With PET-OMat-S (machine-learned potential), we obtain for triclinic Ca2V2O7 (space group P-1) (ε = +3% along [010], all other strain components zero) an energy relative to the unstrained cell of 4.929 meV/atom and a uniaxial stress, positive in tension of 3.712 GPa.
Calculations on monoclinic Pb6S2TeSe3 (space group Cm) with r2SCAN yield a volume of 29.3 Å³ per atom.
Calculations on tetragonal Ti3HfIn2 (space group P4/mmm) with HSE06 yield a density of states within about 0.2 eV of the Fermi level of 0.580 states/eV per atom.
With r2SCAN+D3(BJ)-ATM+SOC, we obtain for rhombohedral CsLaSeTe (space group R3m) a mean electron mass of 0.56 electron masses.